At the r2SCAN+rVV10//rev-vdW-DF2 level, CH3CHNCH3(ads) on Ru(10-11) (remark: the same calculation in rev-vdW-DF2 missed its lab check on binding energies) shows a harmonic free energy of adsorption at 10 Pa (200 °C) of -1.23 eV, a harmonic free energy of adsorption at 10 Pa (300 °C) of -0.93 eV and a harmonic free energy of adsorption at 10 Pa (400 °C) of -0.64 eV.
At the optB88-vdW//rev-vdW-DF2 level, Al(CH3CH(CH2)CH3)2(2,4-pentanedionate) adsorbed on a (110)-oriented CoAl substrate with a mixed Al/Co terminating layer (acac: acetylacetonate) (remark: the same calculation in rev-vdW-DF2 missed its lab check on binding energies) shows a harmonic free energy of adsorption at 10 Pa (200 °C) of -0.40 eV, a harmonic free energy of adsorption at 10 Pa (300 °C) of -0.04 eV and a harmonic free energy of adsorption at 10 Pa (400 °C) of 0.33 eV.
At the rev-vdW-DF2 level, IrF3(ads) on Ir(111) (remark: this method missed its lab check on binding energies) shows a harmonic free energy of adsorption at 10 Pa (200 °C) of -2.80 eV, a harmonic free energy of adsorption at 10 Pa (300 °C) of -2.51 eV and a harmonic free energy of adsorption at 10 Pa (400 °C) of -2.22 eV.
At the r2SCAN+rVV10//rev-vdW-DF2 level, CH2CCH2 adsorbed at the Ni-terminated (100) face of δ-Ni2Si, with axes b < a < c (remark: the same calculation in rev-vdW-DF2 missed its lab check on binding energies) shows a harmonic free energy of adsorption at 10 Pa (200 °C) of -0.67 eV, a harmonic free energy of adsorption at 10 Pa (300 °C) of -0.41 eV and a harmonic free energy of adsorption at 10 Pa (400 °C) of -0.15 eV.
At the optB88-vdW//rev-vdW-DF2 level, Rh(Me-amd)(CO)2 adsorbed on Rh(111) (Me-amd: N,N'-dimethylacetamidinate) (remark: the same calculation in rev-vdW-DF2 missed its lab check on binding energies) shows a harmonic free energy of adsorption at 10 Pa (200 °C) of -1.92 eV, a harmonic free energy of adsorption at 10 Pa (300 °C) of -1.59 eV and a harmonic free energy of adsorption at 10 Pa (400 °C) of -1.26 eV.
According to optB88-vdW//rev-vdW-DF2, CH3CH2CH3* on Si-terminated CoSi2(111) (remark: the same calculation in rev-vdW-DF2 missed its lab check on binding energies) has a harmonic free energy of adsorption at 10 Pa (200 °C) of 0.71 eV, a harmonic free energy of adsorption at 10 Pa (300 °C) of 0.92 eV and a harmonic free energy of adsorption at 10 Pa (400 °C) of 1.13 eV.
At the r2SCAN+rVV10//rev-vdW-DF2 level, Si-terminated IrSi(011) slab (axes b < a < c) carrying adsorbed Si2H6 (remark: the same calculation in rev-vdW-DF2 missed its lab check on binding energies; some starts fell apart, so it may be short-lived) shows a harmonic free energy of adsorption at 10 Pa (200 °C) of 0.58 eV, a harmonic free energy of adsorption at 10 Pa (300 °C) of 0.81 eV and a harmonic free energy of adsorption at 10 Pa (400 °C) of 1.03 eV.
At the optB88-vdW//rev-vdW-DF2 level, cyclo[CH2CH2CH2CH2CH2] adsorbed on Si-terminated C54-TiSi2(111) (remark: the same calculation in rev-vdW-DF2 missed its lab check on binding energies) shows a harmonic free energy of adsorption at 10 Pa (200 °C) of 0.65 eV, a harmonic free energy of adsorption at 10 Pa (300 °C) of 0.87 eV and a harmonic free energy of adsorption at 10 Pa (400 °C) of 1.10 eV.
According to r2SCAN+rVV10//rev-vdW-DF2, CO adsorbed on Ru/Si-terminated CsCl-type RuSi(110) (remark: the same calculation in rev-vdW-DF2 missed its lab check on binding energies) has a harmonic free energy of adsorption at 10 Pa (200 °C) of -0.71 eV, a harmonic free energy of adsorption at 10 Pa (300 °C) of -0.48 eV and a harmonic free energy of adsorption at 10 Pa (400 °C) of -0.26 eV.
At the optB88-vdW//rev-vdW-DF2 level, Al(Me-amd)(CH3)2 adsorbed on Ni(111) (Me-amd: N,N'-dimethylacetamidinate) (remark: the same calculation in rev-vdW-DF2 missed its lab check on binding energies) shows a harmonic free energy of adsorption at 10 Pa (200 °C) of -0.24 eV, a harmonic free energy of adsorption at 10 Pa (300 °C) of 0.11 eV and a harmonic free energy of adsorption at 10 Pa (400 °C) of 0.44 eV.
According to r2SCAN+rVV10//rev-vdW-DF2, HCN(ads) on Cu(111) (remark: the same calculation in rev-vdW-DF2 missed its lab check on binding energies) has a harmonic free energy of adsorption at 10 Pa (200 °C) of 0.53 eV, a harmonic free energy of adsorption at 10 Pa (300 °C) of 0.74 eV and a harmonic free energy of adsorption at 10 Pa (400 °C) of 0.95 eV.
At the optB88-vdW//rev-vdW-DF2 level, CH3NCH2(ads) on Mo(321) (remark: the same calculation in rev-vdW-DF2 missed its lab check on binding energies) shows a harmonic free energy of adsorption at 10 Pa (200 °C) of -1.28 eV, a harmonic free energy of adsorption at 10 Pa (300 °C) of -1.01 eV and a harmonic free energy of adsorption at 10 Pa (400 °C) of -0.75 eV.